DFT results

Compound & Space group & System & Theory & Result \\
\hline
Na4Si3Ge & Pmm2 & +0.5% biaxial strain in the (010) plane & r²SCAN & distance from sodium to the furthest atom in its first coordination sphere 3.841 Å; strain component in the direction normal to (010) -0.171 % \\
Na5AgAs2S8 & Pm & +1.5% uniaxial strain along [010] & r²SCAN & distance from sodium to the furthest atom in its first coordination sphere 2.811 Å \\
lanthanum sodium bismuth sulfide (LaNa2BiS4) & P-1 & - & r²SCAN & distance from sodium to the furthest atom in its first coordination sphere 3.012 Å \\
Na2NiO2 & Immm & -1% biaxial strain in the (100) plane & r²SCAN & distance from sodium to the furthest atom in its first coordination sphere 2.282 Å; strain component in the direction normal to (100) 0.280 % \\